Relaxed structures from a DFT study of Sb substituting for Si at the coincidence interface of tetragonal MoSi2(110) with N-terminated wurtzite AlN(000-1)

They can include metastable forms and reference structures, such as a clean host or a free molecule. Learned potentials proposed many of the starting structures, and made any amorphous part.

A slab (Al36Mo27N36SbSi53, net moment 6.1 μB), relaxed in r2SCAN with the first 30 atoms held:
153
Lattice="9.0347 0 0 4.4959 7.8367 0 0 0 37.78" pbc="T T F"
N 1.298 1.207 13.974
N 8.833 3.816 14.021
N 7.306 6.453 14.024
N 4.281 1.218 14.091
N 7.326 1.229 14.098
N 2.79 3.796 14.084
N 5.795 3.817 14.109
N 4.314 6.432 14.093
N 10.301 6.428 14.138
Al 2.757 0.34 14.695
Al 8.858 0.356 14.735
Al 10.304 2.911 14.682
Al 5.811 0.359 14.801
Al 4.296 2.95 14.805
Al 7.338 2.995 14.759
Al 8.756 5.531 14.757
Al 5.85 5.563 14.759
Al 11.84 5.551 14.793
Si 12.154 7.495 17.202
Mo 0.936 0.997 17.265
Si 7.702 2.291 17.278
Si 9.954 3.616 17.256
Mo 7.682 4.904 17.3
Si 5.426 6.222 17.276
Si 9.951 6.218 17.268
Si 7.698 7.517 17.259
Mo 5.437 1.001 17.413
Si 3.211 2.314 17.371
Si 5.39 3.575 17.36
Mo 3.178 4.898 17.41
N 5.815 0.337 6.5
N 10.325 2.952 6.505
N 5.798 5.564 6.502
N 4.301 2.95 6.748
N 11.822 5.565 6.749
N 2.804 0.339 6.754
N 8.824 0.337 6.755
N 7.311 2.95 6.75
N 8.813 5.565 6.752
Al 4.383 1.169 7.102
Al 7.246 1.169 7.107
Al 1.295 1.293 7.095
Al 2.726 3.784 7.099
Al 8.888 3.782 7.097
Al 5.806 3.906 7.101
Al 4.364 6.392 7.105
Al 7.233 6.392 7.099
Al 10.318 6.52 7.108
N 1.294 1.206 9.038
N 4.314 1.214 9.042
N 7.317 1.212 9.047
N 2.803 3.83 9.041
N 5.807 3.821 9.04
N 8.812 3.826 9.038
N 4.29 6.432 9.046
N 7.308 6.433 9.039
N 10.322 6.437 9.047
Al 2.809 0.339 9.621
Al 8.819 0.335 9.634
Al 4.304 2.952 9.643
Al 7.31 2.951 9.641
Al 10.327 2.956 9.615
Al 5.799 5.561 9.637
Al 8.817 5.567 9.637
Al 5.815 0.338 9.658
Al 11.822 5.565 9.658
N 2.812 0.34 11.526
N 8.813 0.332 11.546
N 10.33 2.957 11.522
N 8.819 5.568 11.546
N 5.814 0.336 11.581
N 4.303 2.951 11.559
N 7.306 2.951 11.557
N 5.797 5.557 11.554
N 11.819 5.565 11.582
Al 1.296 1.209 12.087
Al 8.822 3.825 12.129
Al 7.309 6.438 12.132
Al 4.303 1.213 12.171
Al 7.32 1.215 12.183
Al 2.796 3.818 12.166
Al 5.803 3.821 12.177
Al 4.298 6.434 12.18
Al 10.311 6.432 12.21
Si 4.323 0.34 19.538
Si 8.851 0.348 19.479
Si 2.035 1.633 19.532
Si 6.562 1.638 19.539
Mo 8.826 2.95 19.543
Si 6.575 4.263 19.535
Si 11.087 4.262 19.536
Si 4.292 5.558 19.536
Si 8.803 5.553 19.501
Mo 6.556 6.869 19.544
Mo 4.304 2.948 19.614
Mo 11.078 6.871 19.568
Mo 0.922 0.99 21.811
Mo 5.442 0.99 21.83
Si 3.187 2.3 21.813
Si 7.711 2.302 21.795
Si 5.43 3.6 21.816
Si 9.94 3.598 21.797
Mo 3.175 4.912 21.827
Mo 7.695 4.91 21.817
Si 5.442 6.225 21.8
Si 9.958 6.223 21.795
Si 7.671 7.512 21.804
Si 12.189 7.515 21.793
Si 4.325 0.343 24.079
Si 8.841 0.338 24.06
Si 2.038 1.632 24.06
Si 6.557 1.635 24.065
Mo 8.83 2.945 24.075
Mo 4.308 2.954 24.078
Si 6.583 4.269 24.072
Si 11.091 4.265 24.058
Si 4.293 5.561 24.07
Si 8.809 5.559 24.069
Mo 6.555 6.872 24.082
Mo 11.072 6.867 24.082
Mo 0.922 0.969 26.342
Mo 5.437 0.997 26.344
Si 3.182 2.297 26.304
Si 7.708 2.3 26.313
Si 5.445 3.605 26.311
Si 9.946 3.602 26.32
Mo 3.186 4.909 26.343
Mo 7.689 4.919 26.332
Si 12.198 7.518 26.333
Si 5.452 6.216 26.363
Si 9.947 6.226 26.36
Si 7.667 7.507 26.379
Si 2.056 1.642 28.531
Mo 4.283 2.94 28.528
Mo 8.872 2.977 28.493
Si 4.34 0.274 28.626
Si 8.793 0.451 28.628
Si 6.556 1.709 28.598
Si 6.652 4.183 28.606
Si 11.025 4.329 28.564
Si 4.324 5.459 28.56
Mo 11.063 6.926 28.559
Si 8.808 5.575 28.703
Mo 6.547 6.825 28.665
Mo 4.151 6.738 30.606
Mo 0.972 1.321 30.714
Si 3.543 1.313 30.652
Mo 3.284 3.826 30.661
Si 5.767 4.83 30.742
Si 9.693 3.78 30.81
Si 10.8 5.892 30.832
Sb 6.689 0.741 31.163
Si 6.644 7.001 31.266

A slab (Al36Mo27N36SbSi53, net moment 6.5 μB), relaxed in r2SCAN with the first 30 atoms held:
153
Lattice="9.0347 0 0 4.4959 7.8367 0 0 0 37.78" pbc="T T F"
N 1.298 1.207 13.974
N 8.833 3.816 14.021
N 7.306 6.453 14.024
N 4.281 1.218 14.091
N 7.326 1.229 14.098
N 2.79 3.796 14.084
N 5.795 3.817 14.109
N 4.314 6.432 14.093
N 10.301 6.428 14.138
Al 2.757 0.34 14.695
Al 8.858 0.356 14.735
Al 10.304 2.911 14.682
Al 5.811 0.359 14.801
Al 4.296 2.95 14.805
Al 7.338 2.995 14.759
Al 8.756 5.531 14.757
Al 5.85 5.563 14.759
Al 11.84 5.551 14.793
Si 12.154 7.495 17.202
Mo 0.936 0.997 17.265
Si 7.702 2.291 17.278
Si 9.954 3.616 17.256
Mo 7.682 4.904 17.3
Si 5.426 6.222 17.276
Si 9.951 6.218 17.268
Si 7.698 7.517 17.259
Mo 5.437 1.001 17.413
Si 3.211 2.314 17.371
Si 5.39 3.575 17.36
Mo 3.178 4.898 17.41
N 5.815 0.337 6.5
N 10.325 2.952 6.505
N 5.798 5.563 6.502
N 4.301 2.95 6.748
N 11.822 5.565 6.749
N 2.804 0.339 6.754
N 8.824 0.337 6.755
N 7.311 2.95 6.75
N 8.813 5.565 6.752
Al 4.383 1.169 7.102
Al 7.246 1.169 7.107
Al 1.295 1.293 7.095
Al 2.726 3.784 7.099
Al 8.888 3.782 7.097
Al 5.806 3.906 7.101
Al 4.364 6.392 7.106
Al 7.234 6.392 7.099
Al 10.318 6.519 7.108
N 1.294 1.206 9.038
N 4.314 1.214 9.042
N 7.317 1.212 9.047
N 2.803 3.83 9.041
N 5.807 3.82 9.04
N 8.812 3.826 9.038
N 4.29 6.432 9.046
N 7.308 6.433 9.039
N 10.322 6.437 9.048
Al 2.809 0.339 9.621
Al 8.82 0.335 9.634
Al 4.304 2.952 9.643
Al 7.31 2.951 9.641
Al 10.327 2.956 9.615
Al 5.799 5.561 9.637
Al 8.817 5.567 9.637
Al 5.815 0.338 9.658
Al 11.822 5.565 9.658
N 2.812 0.34 11.526
N 8.813 0.332 11.546
N 10.33 2.957 11.522
N 8.819 5.568 11.546
N 5.814 0.336 11.581
N 4.303 2.951 11.559
N 7.306 2.951 11.557
N 5.797 5.557 11.554
N 11.819 5.565 11.581
Al 1.296 1.209 12.087
Al 8.822 3.825 12.129
Al 7.309 6.438 12.132
Al 4.303 1.213 12.171
Al 7.32 1.215 12.183
Al 2.796 3.818 12.166
Al 5.803 3.821 12.177
Al 4.298 6.434 12.18
Al 10.311 6.432 12.21
Si 4.323 0.34 19.538
Si 8.851 0.348 19.479
Si 2.035 1.633 19.532
Si 6.562 1.638 19.539
Mo 8.826 2.95 19.544
Si 6.575 4.263 19.535
Si 11.088 4.262 19.536
Si 4.292 5.558 19.536
Si 8.802 5.553 19.501
Mo 6.556 6.869 19.544
Mo 4.304 2.948 19.615
Mo 11.078 6.871 19.569
Mo 0.923 0.989 21.812
Mo 5.443 0.99 21.831
Si 3.187 2.3 21.812
Si 7.711 2.302 21.796
Si 5.43 3.6 21.817
Si 9.94 3.597 21.798
Mo 3.175 4.911 21.829
Mo 7.694 4.91 21.818
Si 5.443 6.225 21.8
Si 9.958 6.223 21.794
Si 7.672 7.512 21.803
Si 12.189 7.515 21.792
Si 4.325 0.342 24.077
Si 8.841 0.338 24.059
Si 2.04 1.633 24.06
Si 6.558 1.634 24.066
Mo 8.83 2.944 24.077
Mo 4.308 2.954 24.08
Si 6.584 4.268 24.073
Si 11.09 4.263 24.06
Si 4.292 5.56 24.068
Si 8.81 5.559 24.068
Mo 6.556 6.872 24.085
Mo 11.072 6.865 24.083
Mo 0.925 0.975 26.339
Mo 5.435 0.994 26.341
Si 3.181 2.299 26.308
Si 7.704 2.295 26.321
Si 5.442 3.606 26.309
Si 9.938 3.593 26.327
Mo 3.181 4.906 26.348
Mo 7.692 4.913 26.334
Si 12.193 7.519 26.326
Si 5.456 6.216 26.358
Si 9.943 6.221 26.357
Si 7.672 7.505 26.385
Si 2.08 1.629 28.538
Mo 4.284 2.963 28.532
Mo 8.839 2.95 28.528
Mo 11.074 6.9 28.54
Si 4.368 0.27 28.648
Si 8.846 0.381 28.593
Si 6.507 1.722 28.597
Si 6.646 4.209 28.586
Si 10.995 4.333 28.553
Si 4.315 5.489 28.555
Mo 6.563 6.832 28.644
Si 8.807 5.571 28.761
Si 7.492 1.163 30.652
Mo 1.009 1.351 30.717
Si 3.587 1.361 30.655
Mo 3.178 3.771 30.674
Si 5.535 4.619 30.671
Mo 4.096 6.724 30.653
Si 9.65 3.791 30.821
Si 10.798 5.906 30.853
Sb 6.838 6.823 31.531

A slab (Al36Mo27N36SbSi53, net moment 6.1 μB), relaxed in r2SCAN with the first 30 atoms held:
153
Lattice="9.0347 0 0 4.4959 7.8367 0 0 0 37.78" pbc="T T F"
N 1.298 1.207 13.974
N 8.833 3.816 14.021
N 7.306 6.453 14.024
N 4.281 1.218 14.091
N 7.326 1.229 14.098
N 2.79 3.796 14.084
N 5.795 3.817 14.109
N 4.314 6.432 14.093
N 10.301 6.428 14.138
Al 2.757 0.34 14.695
Al 8.858 0.356 14.735
Al 10.304 2.911 14.682
Al 5.811 0.359 14.801
Al 4.296 2.95 14.805
Al 7.338 2.995 14.759
Al 8.756 5.531 14.757
Al 5.85 5.563 14.759
Al 11.84 5.551 14.793
Si 12.154 7.495 17.202
Mo 0.936 0.997 17.265
Si 7.702 2.291 17.278
Si 9.954 3.616 17.256
Mo 7.682 4.904 17.3
Si 5.426 6.222 17.276
Si 9.951 6.218 17.268
Si 7.698 7.517 17.259
Mo 5.437 1.001 17.413
Si 3.211 2.314 17.371
Si 5.39 3.575 17.36
Mo 3.178 4.898 17.41
N 5.815 0.337 6.499
N 10.325 2.952 6.505
N 5.798 5.563 6.502
N 4.301 2.95 6.748
N 7.311 2.95 6.75
N 11.822 5.565 6.749
N 2.804 0.339 6.754
N 8.824 0.337 6.755
N 8.813 5.565 6.752
Al 4.383 1.169 7.102
Al 7.246 1.169 7.107
Al 1.295 1.293 7.095
Al 2.726 3.784 7.099
Al 8.888 3.782 7.097
Al 5.806 3.906 7.101
Al 4.364 6.392 7.106
Al 7.234 6.392 7.099
Al 10.318 6.52 7.108
N 1.294 1.206 9.038
N 4.314 1.214 9.042
N 7.317 1.212 9.046
N 2.803 3.83 9.041
N 5.807 3.82 9.04
N 8.812 3.826 9.038
N 4.29 6.432 9.046
N 7.308 6.433 9.039
N 10.322 6.437 9.047
Al 2.809 0.339 9.621
Al 8.82 0.335 9.634
Al 4.304 2.952 9.643
Al 7.31 2.951 9.641
Al 10.327 2.956 9.615
Al 5.799 5.561 9.637
Al 8.817 5.567 9.637
Al 5.815 0.338 9.658
Al 11.822 5.565 9.658
N 2.812 0.34 11.526
N 8.813 0.332 11.546
N 10.33 2.957 11.522
N 8.819 5.568 11.546
N 5.814 0.336 11.581
N 4.303 2.951 11.559
N 7.306 2.951 11.557
N 5.797 5.557 11.553
N 11.819 5.565 11.581
Al 1.296 1.209 12.087
Al 8.822 3.825 12.129
Al 7.309 6.438 12.132
Al 4.303 1.213 12.171
Al 7.32 1.215 12.183
Al 2.796 3.818 12.166
Al 5.803 3.821 12.177
Al 4.298 6.434 12.18
Al 10.311 6.432 12.21
Si 4.323 0.341 19.539
Si 8.851 0.349 19.48
Si 2.035 1.634 19.533
Si 6.562 1.639 19.538
Mo 8.826 2.95 19.544
Si 6.575 4.263 19.536
Si 11.087 4.262 19.537
Si 4.292 5.558 19.536
Si 8.802 5.553 19.501
Mo 6.556 6.869 19.543
Mo 4.305 2.948 19.614
Mo 11.077 6.871 19.568
Mo 0.922 0.99 21.81
Mo 5.443 0.991 21.831
Si 3.187 2.301 21.813
Si 7.711 2.303 21.799
Si 5.43 3.6 21.818
Si 9.938 3.598 21.801
Mo 3.173 4.91 21.826
Mo 7.693 4.911 21.817
Si 5.441 6.225 21.799
Si 9.957 6.222 21.796
Si 7.672 7.512 21.802
Si 12.19 7.516 21.791
Si 4.325 0.343 24.068
Si 8.841 0.343 24.062
Si 2.039 1.636 24.06
Si 6.56 1.638 24.071
Mo 8.83 2.941 24.08
Mo 4.306 2.959 24.08
Si 6.579 4.266 24.071
Si 11.088 4.262 24.058
Si 4.292 5.56 24.062
Si 8.802 5.554 24.08
Mo 6.551 6.877 24.081
Mo 11.075 6.861 24.075
Mo 5.445 0.988 26.315
Si 3.184 2.294 26.306
Si 5.456 3.6 26.341
Si 9.926 3.592 26.338
Mo 3.177 4.913 26.347
Mo 7.695 4.916 26.322
Si 5.459 6.223 26.346
Si 9.935 6.231 26.33
Si 12.192 7.523 26.321
Mo 0.924 0.99 26.353
Si 7.708 2.308 26.357
Si 7.674 7.517 26.366
Mo 4.284 2.916 28.498
Si 10.979 4.391 28.489
Si 4.407 5.449 28.501
Mo 11.055 6.906 28.541
Si 4.359 0.283 28.615
Si 8.819 0.345 28.582
Si 2.064 1.634 28.568
Si 6.496 1.724 28.575
Mo 8.83 2.98 28.601
Si 8.761 5.584 28.646
Mo 6.564 6.869 28.635
Si 6.614 4.232 28.821
Si 7.34 0.897 30.635
Mo 2.644 3.337 30.56
Mo 4.002 6.503 30.625
Si 3.376 0.801 30.739
Mo 0.867 1.183 30.732
Si 4.995 4.146 30.672
Si 10.703 5.676 30.759
Si 6.423 6.74 31.204
Sb 8.837 3.759 31.344

A slab (Al36Mo27N36SbSi53, net moment 3.1 μB), relaxed in r2SCAN with the first 30 atoms held:
153
Lattice="9.0347 0 0 4.4959 7.8367 0 0 0 37.78" pbc="T T F"
N 1.298 1.207 13.974
N 8.833 3.816 14.021
N 7.306 6.453 14.024
N 4.281 1.218 14.091
N 7.326 1.229 14.098
N 2.79 3.796 14.084
N 5.795 3.817 14.109
N 4.314 6.432 14.093
N 10.301 6.428 14.138
Al 2.757 0.34 14.695
Al 8.858 0.356 14.735
Al 10.304 2.911 14.682
Al 5.811 0.359 14.801
Al 4.296 2.95 14.805
Al 7.338 2.995 14.759
Al 8.756 5.531 14.757
Al 5.85 5.563 14.759
Al 11.84 5.551 14.793
Si 12.154 7.495 17.202
Mo 0.936 0.997 17.265
Si 7.702 2.291 17.278
Si 9.954 3.616 17.256
Mo 7.682 4.904 17.3
Si 5.426 6.222 17.276
Si 9.951 6.218 17.268
Si 7.698 7.517 17.259
Mo 5.437 1.001 17.413
Si 3.211 2.314 17.371
Si 5.39 3.575 17.36
Mo 3.178 4.898 17.41
Sb 10.308 4.709 5.108
N 2.824 0.347 6.54
N 10.342 3.089 6.483
N 5.807 5.548 6.544
N 8.943 5.494 6.491
N 11.722 5.492 6.481
N 5.832 0.311 6.626
N 7.346 2.956 6.626
N 8.823 0.346 6.684
N 4.307 2.952 6.801
Al 7.337 6.423 6.914
Al 1.352 1.265 6.963
Al 4.279 6.37 6.977
Al 4.331 1.145 7.085
Al 7.268 1.245 7.105
Al 5.878 3.841 7.09
Al 8.772 3.79 7.243
Al 10.33 6.496 7.249
Al 2.805 3.828 7.287
N 1.29 1.242 8.946
N 7.337 6.416 8.942
N 4.318 1.223 9.043
N 5.801 3.821 9.044
N 4.266 6.423 8.956
N 7.318 1.211 9.057
N 2.796 3.835 9.127
N 8.826 3.829 9.105
N 10.326 6.431 9.11
Al 2.801 0.33 9.54
Al 8.829 0.334 9.579
Al 5.807 5.577 9.564
Al 5.817 0.352 9.67
Al 4.32 2.945 9.674
Al 7.3 2.946 9.65
Al 10.322 2.94 9.674
Al 8.804 5.577 9.674
Al 11.836 5.583 9.711
N 2.806 0.337 11.481
N 8.82 0.328 11.513
N 5.797 5.566 11.515
N 5.813 0.338 11.591
N 10.33 2.949 11.552
N 4.305 2.951 11.576
N 7.304 2.951 11.564
N 8.815 5.572 11.566
N 11.826 5.57 11.607
Al 1.298 1.195 12.088
Al 8.817 3.824 12.138
Al 7.299 6.445 12.125
Al 4.295 1.207 12.165
Al 7.326 1.212 12.176
Al 2.799 3.817 12.179
Al 5.804 3.832 12.171
Al 4.31 6.44 12.178
Al 10.31 6.439 12.22
Si 4.323 0.34 19.538
Si 8.851 0.348 19.478
Si 2.034 1.633 19.532
Si 6.561 1.637 19.538
Mo 8.826 2.95 19.545
Si 6.576 4.264 19.535
Si 11.087 4.262 19.536
Si 4.292 5.558 19.536
Si 8.803 5.553 19.501
Mo 6.556 6.869 19.545
Mo 4.305 2.948 19.615
Mo 11.077 6.871 19.57
Mo 0.921 0.989 21.813
Mo 5.441 0.99 21.834
Si 3.186 2.3 21.809
Si 7.709 2.301 21.796
Si 5.431 3.601 21.814
Si 9.939 3.598 21.797
Mo 3.175 4.911 21.83
Mo 7.696 4.911 21.819
Si 5.443 6.226 21.8
Si 9.959 6.223 21.799
Si 7.672 7.512 21.804
Si 12.187 7.514 21.793
Si 4.326 0.338 24.078
Si 8.836 0.337 24.06
Si 2.039 1.631 24.052
Si 6.556 1.632 24.071
Mo 8.824 2.946 24.076
Mo 4.311 2.952 24.077
Si 6.587 4.272 24.069
Si 11.088 4.265 24.054
Si 4.294 5.563 24.062
Si 8.81 5.561 24.081
Mo 6.557 6.872 24.087
Mo 11.07 6.866 24.091
Mo 0.916 0.979 26.326
Si 3.188 2.297 26.289
Si 7.7 2.302 26.316
Si 5.445 3.61 26.296
Si 9.937 3.591 26.308
Mo 3.178 4.915 26.325
Mo 5.435 0.98 26.355
Mo 7.697 4.923 26.355
Si 5.45 6.222 26.354
Si 9.954 6.227 26.398
Si 7.674 7.516 26.394
Si 12.175 7.509 26.372
Si 2.113 1.634 28.49
Mo 8.822 2.94 28.525
Mo 4.29 2.966 28.463
Si 11.022 4.297 28.489
Si 4.35 5.437 28.537
Si 8.878 0.421 28.563
Si 6.51 1.731 28.559
Si 6.621 4.225 28.633
Mo 11.133 6.865 28.647
Mo 6.525 6.859 28.664
Si 4.369 0.291 28.755
Si 8.796 5.573 28.765
Si 7.607 1.272 30.578
Si 3.559 1.754 30.626
Mo 3.221 4.235 30.611
Mo 4.125 6.767 30.564
Mo 1.09 1.461 30.68
Si 9.757 4.105 30.681
Si 5.857 4.905 30.821
Si 6.57 7.106 31.233

A slab (Al36Mo27N36SbSi53, net moment 3.1 μB), relaxed in r2SCAN with the first 30 atoms held:
153
Lattice="9.0347 0 0 4.4959 7.8367 0 0 0 37.78" pbc="T T F"
N 1.298 1.207 13.974
N 8.833 3.816 14.021
N 7.306 6.453 14.024
N 4.281 1.218 14.091
N 7.326 1.229 14.098
N 2.79 3.796 14.084
N 5.795 3.817 14.109
N 4.314 6.432 14.093
N 10.301 6.428 14.138
Al 2.757 0.34 14.695
Al 8.858 0.356 14.735
Al 10.304 2.911 14.682
Al 5.811 0.359 14.801
Al 4.296 2.95 14.805
Al 7.338 2.995 14.759
Al 8.756 5.531 14.757
Al 5.85 5.563 14.759
Al 11.84 5.551 14.793
Si 12.154 7.495 17.202
Mo 0.936 0.997 17.265
Si 7.702 2.291 17.278
Si 9.954 3.616 17.256
Mo 7.682 4.904 17.3
Si 5.426 6.222 17.276
Si 9.951 6.218 17.268
Si 7.698 7.517 17.259
Mo 5.437 1.001 17.413
Si 3.211 2.314 17.371
Si 5.39 3.575 17.36
Mo 3.178 4.898 17.41
Sb 2.822 3.801 5.08
N 2.804 0.361 6.512
N 4.166 3.038 6.521
N 10.463 3.043 6.519
N 11.819 5.408 6.509
N 5.788 5.56 6.537
N 5.816 0.34 6.615
N 7.316 2.951 6.565
N 8.821 0.343 6.73
N 8.816 5.566 6.705
Al 1.363 1.24 7.035
Al 4.284 1.216 7.006
Al 5.812 3.834 6.998
Al 8.819 3.775 7.049
Al 7.247 6.483 7.013
Al 7.277 1.256 7.099
Al 4.299 6.37 7.05
Al 10.367 6.444 7.071
Al 2.803 3.833 7.537
N 1.292 1.239 8.995
N 4.317 1.244 8.992
N 7.321 1.21 9.036
N 5.782 3.813 8.99
N 8.844 3.82 9
N 4.267 6.423 9.003
N 7.311 6.432 8.995
N 10.344 6.423 9.011
N 2.802 3.832 9.299
Al 2.815 0.346 9.562
Al 5.806 0.342 9.611
Al 8.826 0.336 9.6
Al 7.306 2.964 9.586
Al 5.8 5.556 9.582
Al 8.816 5.568 9.602
Al 4.354 2.928 9.722
Al 10.286 2.934 9.71
Al 11.825 5.617 9.751
N 2.813 0.344 11.494
N 8.818 0.329 11.524
N 7.307 2.957 11.527
N 5.794 5.557 11.526
N 8.823 5.568 11.525
N 5.811 0.333 11.556
N 4.319 2.943 11.605
N 10.314 2.947 11.576
N 11.82 5.583 11.631
Al 1.297 1.193 12.096
Al 8.808 3.83 12.138
Al 7.307 6.44 12.109
Al 4.305 1.199 12.176
Al 7.32 1.216 12.159
Al 2.797 3.817 12.174
Al 5.816 3.828 12.181
Al 4.312 6.441 12.188
Al 10.3 6.442 12.22
Si 4.323 0.34 19.538
Si 8.851 0.348 19.478
Si 2.034 1.633 19.532
Si 6.561 1.637 19.538
Mo 8.826 2.95 19.545
Si 6.576 4.264 19.535
Si 11.087 4.262 19.536
Si 4.292 5.558 19.536
Si 8.803 5.553 19.501
Mo 6.556 6.869 19.545
Mo 4.305 2.948 19.615
Mo 11.077 6.87 19.57
Mo 0.921 0.989 21.813
Mo 5.442 0.99 21.834
Si 3.186 2.3 21.808
Si 7.709 2.301 21.796
Si 5.431 3.6 21.814
Si 9.939 3.598 21.797
Mo 3.175 4.911 21.83
Mo 7.696 4.911 21.819
Si 5.443 6.226 21.8
Si 9.959 6.223 21.799
Si 7.672 7.512 21.804
Si 12.187 7.514 21.793
Si 4.326 0.338 24.078
Si 8.836 0.337 24.06
Si 2.039 1.631 24.052
Si 6.557 1.632 24.071
Mo 8.825 2.946 24.076
Mo 4.311 2.952 24.077
Si 6.587 4.272 24.069
Si 11.089 4.264 24.054
Si 4.294 5.563 24.062
Si 8.81 5.561 24.081
Mo 6.557 6.872 24.087
Mo 11.071 6.866 24.091
Mo 0.916 0.979 26.326
Si 3.188 2.296 26.288
Si 7.7 2.302 26.316
Si 5.445 3.61 26.295
Si 9.937 3.591 26.308
Mo 3.179 4.915 26.325
Mo 5.435 0.98 26.355
Mo 7.697 4.923 26.355
Si 5.45 6.222 26.354
Si 9.955 6.227 26.398
Si 7.674 7.516 26.394
Si 12.176 7.509 26.372
Si 2.113 1.634 28.49
Mo 8.822 2.94 28.525
Mo 4.291 2.966 28.463
Si 11.022 4.297 28.489
Si 4.35 5.436 28.536
Si 8.878 0.422 28.563
Si 6.51 1.731 28.56
Si 6.621 4.225 28.633
Mo 11.133 6.865 28.647
Mo 6.525 6.859 28.665
Si 4.37 0.291 28.755
Si 8.796 5.572 28.764
Si 7.608 1.272 30.579
Si 3.559 1.754 30.626
Mo 3.221 4.235 30.611
Mo 4.125 6.767 30.564
Mo 1.091 1.459 30.68
Si 9.757 4.102 30.681
Si 5.857 4.904 30.82
Si 6.57 7.105 31.233

A slab (Al36Mo27N36Si54, net moment 6.1 μB), relaxed in r2SCAN with the first 30 atoms held:
153
Lattice="9.0347 0 0 4.4959 7.8367 0 0 0 37.78" pbc="T T F"
N 1.298 1.207 13.974
N 8.833 3.816 14.021
N 7.306 6.453 14.024
N 4.281 1.218 14.091
N 7.326 1.229 14.098
N 2.79 3.796 14.084
N 5.795 3.817 14.109
N 4.314 6.432 14.093
N 10.301 6.428 14.138
Al 2.757 0.34 14.695
Al 8.858 0.356 14.735
Al 10.304 2.911 14.682
Al 5.811 0.359 14.801
Al 4.296 2.95 14.805
Al 7.338 2.995 14.759
Al 8.756 5.531 14.757
Al 5.85 5.563 14.759
Al 11.84 5.551 14.793
Si 12.154 7.495 17.202
Mo 0.936 0.997 17.265
Si 7.702 2.291 17.278
Si 9.954 3.616 17.256
Mo 7.682 4.904 17.3
Si 5.426 6.222 17.276
Si 9.951 6.218 17.268
Si 7.698 7.517 17.259
Mo 5.437 1.001 17.413
Si 3.211 2.314 17.371
Si 5.39 3.575 17.36
Mo 3.178 4.898 17.41
N 2.804 0.339 6.505
N 7.312 2.949 6.503
N 11.822 5.565 6.5
N 5.815 0.337 6.748
N 4.3 2.952 6.749
N 5.798 5.562 6.75
N 8.823 0.337 6.755
N 10.325 2.952 6.755
N 8.813 5.564 6.752
Al 1.367 1.169 7.095
Al 4.24 1.17 7.099
Al 7.317 1.293 7.106
Al 5.878 3.781 7.101
Al 8.745 3.782 7.1
Al 2.797 3.909 7.103
Al 4.221 6.392 7.107
Al 10.391 6.395 7.108
Al 7.305 6.516 7.096
N 1.291 1.211 9.038
N 4.319 1.214 9.04
N 7.315 1.209 9.046
N 2.801 3.827 9.043
N 5.804 3.824 9.04
N 8.817 3.826 9.04
N 4.293 6.432 9.047
N 7.305 6.429 9.038
N 10.32 6.44 9.047
Al 2.809 0.339 9.615
Al 8.819 0.336 9.634
Al 4.304 2.952 9.643
Al 7.31 2.951 9.638
Al 10.328 2.956 9.621
Al 5.799 5.561 9.641
Al 8.817 5.567 9.637
Al 5.815 0.338 9.659
Al 11.822 5.565 9.657
N 2.812 0.34 11.521
N 8.813 0.332 11.546
N 10.33 2.957 11.526
N 8.819 5.569 11.546
N 5.814 0.336 11.583
N 4.303 2.951 11.559
N 7.306 2.951 11.554
N 5.797 5.557 11.556
N 11.819 5.565 11.58
Al 1.296 1.209 12.087
Al 8.822 3.825 12.13
Al 7.308 6.439 12.132
Al 4.303 1.213 12.171
Al 7.32 1.215 12.182
Al 2.796 3.818 12.167
Al 5.803 3.821 12.177
Al 4.298 6.434 12.18
Al 10.311 6.433 12.21
Si 4.323 0.34 19.538
Si 8.851 0.348 19.479
Si 2.035 1.633 19.532
Si 6.562 1.638 19.538
Mo 8.826 2.95 19.544
Si 6.575 4.263 19.535
Si 11.087 4.262 19.536
Si 4.292 5.558 19.536
Si 8.802 5.553 19.501
Mo 6.556 6.869 19.544
Mo 4.305 2.948 19.615
Mo 11.077 6.871 19.568
Mo 0.923 0.99 21.811
Mo 5.443 0.99 21.831
Si 3.186 2.3 21.811
Si 7.711 2.302 21.796
Si 5.43 3.6 21.816
Si 9.94 3.598 21.798
Mo 3.174 4.912 21.829
Mo 7.695 4.91 21.818
Si 5.442 6.225 21.8
Si 9.958 6.223 21.794
Si 7.671 7.512 21.803
Si 12.189 7.515 21.791
Si 4.325 0.342 24.076
Si 8.841 0.338 24.057
Si 2.04 1.632 24.058
Si 6.558 1.636 24.066
Mo 8.83 2.944 24.078
Mo 4.308 2.954 24.077
Si 6.584 4.269 24.072
Si 11.09 4.264 24.06
Si 4.292 5.56 24.069
Si 8.809 5.559 24.07
Mo 6.555 6.872 24.084
Mo 11.072 6.865 24.081
Mo 0.923 0.974 26.34
Mo 5.438 0.992 26.336
Si 3.183 2.296 26.302
Si 7.702 2.298 26.324
Si 5.442 3.607 26.305
Si 9.94 3.595 26.327
Mo 3.183 4.907 26.348
Mo 7.69 4.915 26.336
Si 12.193 7.519 26.321
Si 5.455 6.215 26.362
Si 9.947 6.219 26.358
Si 7.673 7.507 26.385
Si 2.064 1.654 28.528
Mo 4.274 2.95 28.523
Mo 8.844 2.962 28.525
Mo 11.081 6.907 28.537
Si 4.379 0.256 28.649
Si 8.838 0.398 28.584
Si 6.504 1.732 28.598
Si 6.641 4.214 28.606
Si 11.014 4.327 28.573
Si 4.331 5.457 28.564
Si 8.818 5.568 28.732
Mo 6.558 6.835 28.666
Si 7.497 1.199 30.65
Si 3.539 1.277 30.623
Mo 4.071 6.729 30.615
Mo 1.005 1.335 30.725
Mo 3.29 3.78 30.668
Si 9.705 3.787 30.827
Si 5.722 4.838 30.769
Si 10.805 5.877 30.842
Si 6.584 6.982 31.285
